Calculated properties

## InGaZnO₄ quenched into the amorphous state at 3 K ps⁻¹, In atom (bonded to 6 O; 2.53 Å from the defect) at interstitial H (charge +1; as a hydroxyl; nearest metals In at 2.5 Å, In at 2.7 Å, In at 2.7 Å, Zn at 2.7 Å and Ga at 2.7 Å)
HSE06 on r2SCAN geometries results
remark: such values missed their lab check, which had only other elements; a learned potential made the glass
indium-115 quadrupolar coupling C_Q: 216 MHz